NaFeGe2O6 (C2/c): theory against experiment

Curie-Weiss temperature
- calculated, r²SCAN+U: -94 K
- expt.: -135 K (pyroxene, monoclinic C2/c, powder, Curie-Weiss fit above 100 K, SQUID magnetometry)